Calculated properties

## Sc2IrIn8 in P4/mmm
r2SCAN results
total magnetic moment per atom: 0.00 Bohr magnetons per atom

## Zr3Co2Zn in P4/mmm
r2SCAN results
total magnetic moment per atom: 0.00 Bohr magnetons per atom

## ordered Mg0.5Cd0.5O in R-3m, O vacancy (VO)
r2SCAN, against HSE06's band edges results
defect donor level below the conduction band edge: 0.65 eV
deepest defect level measured from the nearest band edge: 0.88 eV

## Hf5AgSn3 in P63/mcm
PBEsol results
theoretical VBM–CBM gap: 0.00 eV